Task: estimate the r²SCAN result for MgF2 (space group P42/mnm) (rutile-type structure, in tension along [100], other stresses relaxed).
Answer: transverse strain (along [010], at 15% tensile strain) -8.1 %, transverse strain (along [010], at 17.5% tensile strain) -9.0 %, transverse strain (along [010], at 20% tensile strain) -9.8 %, transverse strain (along [010], at 22.5% tensile strain) -10.6 %, transverse strain (along [010], at 25% tensile strain) -11.3 % and transverse strain (along [010], at 27.5% tensile strain) -11.8 %

Task: estimate the r²SCAN result for a freestanding 0.67-nm-thick (101)-oriented thin film of Os$_{2}$Al$_{3}$ (space group I4/mmm, No. 139) (11-layer slab, Al-terminated on both sides, outermost Al–Al interlayer spacing 0.59 Å before relaxation) (remark: this method missed its lab check on elements' work functions).
Answer: work function 3.90 eV

Task: estimate the r²SCAN result for an O atom (bonded to 1 In, 1 Ga and 2 Zn; 3.67 Å from the defect) at an O vacancy with one H 4.0 Å away (charge -1; as H on metal; the missing O was bonded to 2 In and 2 Zn; the metals nearest to the vacant site are Ga at 1.6 Å, In at 1.6 Å, Zn at 2.1 Å, Ga at 3.2 Å and Zn at 3.4 Å) in amorphous mixed oxide of indium, gallium and zinc in the atomic proportions 3:1:1 (remark: not checked against measurements; a learned potential made the glass; it may ionize in a larger cell; metals trap two of the electrons, and in HSE06 such forms are almost never as stable as charge +1; without the cell's charged background, about 0.2 eV higher per unit of positive charge; with the core hole its sign may differ).
Answer: initial-state O 1s binding-energy shift (relative to its element's mean in the defect-free film) 0.36 eV and initial-state O 1s binding-energy shift (relative to the same atom without the defect) -0.04 eV

Task: estimate the r²SCAN result for ZrAl$_{3}$ (space group I4/mmm, No. 139) (D0₂₃, [100] tension, lattice free to relax in all other stress components).
Answer: lowest phonon frequency (over a small supercell's wavevectors without the translations, negative if imaginary, at 10% tensile strain) 1.35 THz

Task: estimate the r²SCAN result for the Si$_\text{Zr}$–Va$_\text{Zr}$ complex in monoclinic ZrO$_{2}$ (charge -4, C1 symmetry, atom: the defect's Si, with 4 O and 1 Zr as neighbours).
Answer: single-atom (Einstein) wavenumber (stiffest axis, with all other atoms held) 763 cm-1, single-atom (Einstein) wavenumber (middle axis, with all other atoms held) 673 cm-1 and single-atom (Einstein) wavenumber (softest axis, with all other atoms held) 516 cm-1

Task: estimate the HSE06 result for the Mg$_\text{Hf}$–W$_\text{Hf}$ complex in HfZrO$_{4}$ (space group Pc, No. 7) (ordered alloy, lowest-energy configuration for each charge state) (remark: the supercell may bias an open shell's anisotropy; not checked against measurements).
Answer: lowest principal value of the elastic dipole (positive if it expands the crystal) (charge -2, Fermi level at the valence band top) -4.8 eV, middle principal value of the elastic dipole (positive if it expands the crystal) (charge -2, Fermi level at the valence band top) 0.9 eV and highest principal value of the elastic dipole (positive if it expands the crystal) (charge -2, Fermi level at the valence band top) 2.6 eV

Task: estimate the r²SCAN result for an O atom (bonded to 3 In and 1 Ga; 2.96 Å from the defect) at interstitial H (charge +1; as a hydroxyl; nearest metals In at 2.5 Å, In at 2.6 Å, In at 2.8 Å, Ga at 2.9 Å and In at 3.0 Å) in amorphous InGaO_x (In/Ga = 2/1) (remark: not checked against measurements; a learned potential made the glass; includes a lasting rearrangement of the glass; without the cell's charged background, about 0.2 eV higher per unit of positive charge; with the core hole its sign may differ).
Answer: initial-state O 1s binding-energy shift (relative to its element's mean in the defect-free film) -0.03 eV and initial-state O 1s binding-energy shift (relative to the same atom without the defect) 0.03 eV

Q: What does r²SCAN give for the As$_\text{B}$–C$_\text{As}$ complex in zincblende BAs (charge -1, C3v symmetry, local vibrational mode: the 2nd highest of 4, mostly of atoms other than the defect's C, 2-fold degenerate, in a phonon gap) (remark: the cell may be too small; may depend on the cell's size and k-points)?
A: The share of the mode's kinetic energy (on a nearby B, the 4th highest in share of 4 such) is 0.05.

Task: estimate the PBEsol on HSE06 geometries result for the Lu$_\text{Hf}$–W$_\text{Hf}$ complex in monoclinic HfO$_{2}$ (charge 0, spin 1/2, about C1 symmetry, nucleus: O with 1 W at 1.93 Å and 2 Hf at 2.15 to 2.17 Å, 1.93 Å from the atom with the most spin).
Answer: isotropic ¹⁷O hyperfine coupling a 3.40 MHz, axial ¹⁷O hyperfine coupling b (A∥ = a + 2b) -5.22 MHz and net spin on the atom (in its Voronoi cell) 0.034 electrons

Q: What does LDA give for oxygen-deficient Sc-doped rutile TiO$_{2}$ (2 Ti-site Sc and 1 O vacancy in 8 f.u.) (most stable configuration found, (101)-oriented film pseudomorphic on MoO$_{2}$, P1 symmetry, axes of the ideal rutile cell) (remark: not checked against measurements; the film keeps a shear from its dopants' order; undoped rutile TiO2 comes out much too soft; includes local shifts around the defects)?
A: The ionic polarization from formal charges is 7.4 μC/cm².

Task: estimate the r2SCAN+rVV10//rev-vdW-DF2 result for the reaction SiH3CH3* → CH3* + SiH3* on Ni/Si-terminated NiSi(111) precovered with 5.2 CH3 per nm² (lateral cell area: 1.16 nm²) (remark: not checked against measurements).
Answer: reaction energy (each species adsorbed separately) 0.14 eV

Task: estimate the harmonic transition-state theory on rev-vdW-DF2 result for the elementary step Ru(cyclo[CH$_{2}$CHCHCHCHCH])(CO)$_{3}$(ads) → Ru(CO)$_{3}$(ads) + cyclo[CH$_{2}$CHCHCHCHCH](ads) on the Ru(0001) surface (remark: this method missed its lab check on barriers; a ligand is bound by another atom than usual; the saddle is mainly another motion than the bond's breaking).
Answer: log10 of the backward rate constant in s⁻¹ (300 °C, per site at unit coverages) 3.4